With DFT-HSE06, we obtain for TiPdSi in P-6m2 a density of states N(E) averaged over approximately E_F ± 0.4 eV of 0.351 states/eV per atom, an isotropic shear modulus μ (Hill approximation) of 75.96 GPa, an aggregate Young's modulus Y (VRH) of 199.7 GPa, a C11 of 313.8 GPa, a C12 of 178.5 GPa and a C13 of 95.62 GPa.

With GAM, we obtain for ordered TiTa0.5Nb0.5Cu4 in No. 12 a density of states N(E) averaged over approximately E_F ± 0.4 eV of 0.514 states/eV per atom.

Calculations on TiNb5W2Al4 in No. 107 with mTASK yield a density of states N(E) averaged over approximately E_F ± 0.4 eV of 0.613 states/eV per atom.

Calculations on Cu2ZnSnSe2S2 in Cmm2 with mBEEF yield a density of states N(E) averaged over approximately E_F ± 0.4 eV of 0.158 states/eV per atom.

Calculations on PtAg3 in No. 221 with r²SCAN+D3(BJ)-ATM+SOC yield a density of states N(E) averaged over approximately E_F ± 0.4 eV of 0.307 states/eV per atom.

With optB88-vdW, we obtain for La6Te4SO in No. 12 (pressurized to 8 GPa) a density of states N(E) averaged over approximately E_F ± 0.4 eV of 0.563 states/eV per atom.

Calculations on Y3Ag in P4/mmm with DFT (LDA) yield a density of states N(E) averaged over approximately E_F ± 0.4 eV of 1.427 states/eV per atom.

With HISS, we obtain for HfTi4ZrN6 in P4/mmm a density of states N(E) averaged over approximately E_F ± 0.4 eV of 0.289 states/eV per atom.

With r²SCAN+rVV10, we obtain for VCr7 in No. 200 a density of states N(E) averaged over approximately E_F ± 0.4 eV of 0.779 states/eV per atom and a mixing enthalpy (reference states: Cr and V, both in space group Pm-3n) of 9.229 meV atom⁻¹.

With DFT-PBEsol, we obtain for Ga3AlSbP2N in No. 25 a density of states N(E) averaged over approximately E_F ± 0.4 eV of 0.119 states/eV per atom, an isotropic shear modulus μ (Hill approximation) of 43.42 GPa, an aggregate Young's modulus Y (VRH) of 110.9 GPa, a maximum phonon frequency at Γ (simulation cell) of 516.3 cm-1, a mixing enthalpy with respect to Pmm2 Ga3AlSb3N and Pmm2 Ga3AlP3N of 5.481 meV atom⁻¹ and a Voigt-Reuss-Hill Poisson ratio ν_VRH of 0.277.

With DFT (LDA), we obtain for TiMo3S6Te2 in No. 156 (+3% (0001) biaxial strain, out-of-plane dimension fixed) a density of states N(E) averaged over approximately E_F ± 0.4 eV of 0.260 states/eV per atom, an energy relative to the unstrained structure of 25.44 meV atom⁻¹ and a mean in-plane stress (negative in compression) of 6.752 GPa.

With DFT-PBEsol, we obtain for Nb4VCr in No. 38 a density of states N(E) averaged over approximately E_F ± 0.4 eV of 1.317 states/eV per atom, an isotropic shear modulus μ (Hill approximation) of 32.87 GPa, an aggregate Young's modulus Y (VRH) of 93.27 GPa, a maximum phonon frequency at Γ (simulation cell) of 254.8 cm-1, a mixing enthalpy with respect to Cmmm V5Cr and Cmmm Nb5Cr of 26.29 meV atom⁻¹ and a Voigt-Reuss-Hill Poisson ratio ν_VRH of 0.419.

Calculations on W2TiMoS8 in No. 25 with MS-B86bl yield a density of states N(E) averaged over approximately E_F ± 0.4 eV of 0.265 states/eV per atom.

Calculations on HfV3B8 in No. 191 with DFT-PBEsol yield a density of states N(E) averaged over approximately E_F ± 0.4 eV of 0.341 states/eV per atom, an isotropic shear modulus μ (Hill approximation) of 254.6 GPa, an aggregate Young's modulus Y (VRH) of 589.7 GPa, a C11 of 678.1 GPa, a C12 of 107.0 GPa and a C13 of 134.3 GPa.

With WC, we obtain for Ta2WB6 in No. 166 a density of states N(E) averaged over approximately E_F ± 0.4 eV of 0.370 states/eV per atom.

With DFT-r2SCAN, we obtain for HfCu3Se4 in No. 215 a density of states N(E) averaged over approximately E_F ± 0.4 eV of 0.691 states/eV per atom and a maximum phonon frequency at Γ (simulation cell) of 261.2 cm-1.